First-principles data

| crystal | space group | theory | colour CIELAB (L*) | colour CIELAB (a*) | colour CIELAB (b*) | colour CIELAB (C*) |
|---|---|---|---|---|---|---|
| tetragonal Rh5PtGa4 | P4/mmm | DFT (r2SCAN) | 78 | 0.00 | 2 | 2 |
| hexagonal ScAg2Ga | P63/mmc | DFT (r2SCAN) | 77 | 0.00 | 0.00 | 0.00 |
| tetragonal ScTl | P4/mmm | DFT (r2SCAN) | 78 | -1 | 1 | 2 |
| rhombohedral TlMo6S8 | R-3 | DFT (r2SCAN) | 70 | 1 | 1 | 2 |
| rhombohedral InTi4Se8 | R-3m | r2SCAN+rVV10 | 63 | 8 | 7 | 10 |
| La6AgAl5 | Cmmm | DFT (r2SCAN) | 81 | 1 | -6 | 6 |
| tetragonal Sr2Ag2Au4Al | I4/mmm | DFT (r2SCAN) | 84 | 0.00 | -6 | 6 |
| tetragonal Ca5Ag2Sn | I4/mcm | DFT (r2SCAN) | 81 | -1 | 8 | 8 |
| tetragonal ScAuP2 | P4/nmm | DFT (r2SCAN) | 78 | -1 | 7 | 7 |
| tetragonal CoRuSi | P4/nmm | DFT (r2SCAN) | 77 | 1 | 3 | 3 |
| orthorhombic Sc2InB2 | Cmmm | DFT (r2SCAN) | 71 | 4 | -2 | 5 |
| monoclinic Pt4GeSi3 | Pm | DFT (r2SCAN) | 72 | 1 | -4 | 4 |
| triclinic Zn4Ga4Al3 | P-1 | DFT (r2SCAN) | 93 | -1 | -1 | 2 |
| orthorhombic Sc5Zn2Ga5 | Immm | DFT (r2SCAN) | 78 | 2 | 1 | 2 |
| Sr2CaLaO4 | P2/m | DFT (r2SCAN) | 22 | 28 | -2 | 28 |
| rhombohedral Sc4Ni2RhCu | R-3m | DFT (r2SCAN) | 69 | 6 | 8 | 9 |
| orthorhombic AgAu5Al2 | Immm | DFT (r2SCAN) | 87 | 1 | 6 | 6 |
| hexagonal LaCrGe3 | P63/mmc | DFT (r2SCAN) | 79 | -2 | 2 | 3 |
| monoclinic WPd2Pt3 | P2/m | DFT (r2SCAN) | 86 | 0.00 | 1 | 1 |
| triclinic Ga7Al3 | P-1 | DFT (r2SCAN) | 95 | 0.00 | 0.00 | 0.00 |
| monoclinic La3IrPd | C2/m | DFT (r2SCAN) | 71 | 4 | 4 | 5 |
| tetragonal La2ZrIr4Ge3 | P-4m2 | DFT (r2SCAN) | 72 | -1 | -2 | 2 |
| orthorhombic Y2RhZn | Amm2 | DFT (r2SCAN) | 79 | 1 | 4 | 4 |
| orthorhombic La2Pd8As | Amm2 | DFT (r2SCAN) | 80 | 1 | 4 | 4 |